crystal; symmetry; functional; maximum spin magnetic moment on a single atom [Bohr magnetons]
BaCoP2O7; P-1; PBE+U; 2.750
SrBi2Mn2O8; R-3; PBE+U; 3.020